optPBE-vdW run on TiIr5 [Cmmm], (010) surface, 11.6 Å film (remark: doubtful: it includes the strain energy of another functional's geometry) finished: surface energy = 2.64 J/m2
WC run on Ba4As [I4/m], neutral As vacancy, 25-atom cell, Ba-rich (remark: doubtful: it includes the strain energy of another functional's geometry) finished: defect formation energy = 1.50 eV
rev-vdW-DF2 run on IrNi2 [I4/mmm], (001) surface, 20.6 Å film (remark: doubtful: it includes the strain energy of another functional's geometry) finished: surface energy = 2.49 J/m2
PET-MAD-S 1.6 (machine-learned potential) run on Sr6SiSn2 [P-62m], (10-10) surface, 14.9 Å film finished: surface energy = 0.65 J/m2
r²SCAN+SOC run on TiWPt2Si4 [P4/mmm], neutral W vacancy, 32-atom cell, from the pure elements finished: defect formation energy = 0.85 eV
SOGGA11 run on CoNiInSb [Pmma], neutral In vacancy, 32-atom cell, from the pure elements (remark: doubtful: it includes the strain energy of another functional's geometry) finished: defect formation energy = 2.05 eV
DFT-PBEsol run on α-TiCr2, Zr dopant on a Cr site, 1 in 16 finished: substitution energy = 1.80 eV
DFT-PBEsol run on beta-Ti3Au [Pm-3n], Ir dopant on an Au site, 1 in 8 finished: substitution energy = -0.73 eV